Computed values

Compound & Space group & Case & Functional & Result \\
\hline
monoclinic hafnium(IV) oxide & P2$_{1}$/c & oxygen-site nitrogen (N$_{O}$) (3-fold site), 12.5% N-doped & DFT-PBEsol & total spin magnetic moment of the cell 1 μB \\
willemite-II trisilicon tetranitride & - & silicon-site indium (In$_{Si}$), sublattice concentration 1/12 & RPBE & total spin magnetic moment of the cell 0.996 μB; highest spin magnetic moment among all atomic sites 0.044 μB \\
LiBO2 & P21/c & Cl substituting for O (4-fold site), 1 in 16 & DFT-r2SCAN & total spin magnetic moment of the cell 1 μB; highest spin magnetic moment among all atomic sites 0.279 μB \\
Zr$_{3}$GeO$_{8}$ & I$\bar{4}$2m & zirconium-site vanadium (8-fold site), sublattice concentration 1/6 & DFT (LDA) & total spin magnetic moment of the cell 1 μB; highest spin magnetic moment among all atomic sites 1.150 μB \\